Calculated properties

model 2 of an O vacancy with added 2 H near the a-SiO2/a-InGaZnO4 interface, 3.2 Å into the amorphous InGaZnO4 from interface 1 / HISS (remark: one site in one model; the passivant doesn't stay bonded at the defect; not checked against measurements) / energy released on binding 2 free H atoms, for E_F = E_CBM of amorphous InGaZnO4: 4.68 eV
m-ZrO2 (001) slab in vacuum (P21/c, 6 cation layers), with 1 HCl taken up on each face per 27 Å² cell / r²SCAN+rVV10 (remark: not checked against measurements; sensitive to the arrangement of H; the k-mesh can miss a band edge) / higher of the two faces' vacuum levels minus the valence band edge energy: 7.34 eV / depth of the valence band maximum below the lower of the two surface vacuum levels: 7.31 eV / depth of the conduction band minimum below the higher of the two surface vacuum levels: 3.44 eV / electron affinity E_ea of the termination with the lower vacuum energy: 3.40 eV / calculated E_g (counting any surface states): 3.9 eV